First-principles data

crystal	symmetry	case	theory	remark	E_surf [J/m²]
Y4Cu33 intermetallic	P-3m1, trigonal	(10-12)-oriented surface	r²SCAN	-	1.56
(102) In18TlSb5S36 surface	Pm, monoclinic	-	r²SCAN	perhaps lowered by a distortion	0.25
rubidium barium calcium hydride RbBa2Ca2H9	R-3m, rhombohedral	(10-11)-oriented surface	r2SCAN+rVV10	-	0.50
mercury gallium oxide HgGa2O4	Fd-3m, cubic	(100)-oriented surface	r²SCAN	-	0.83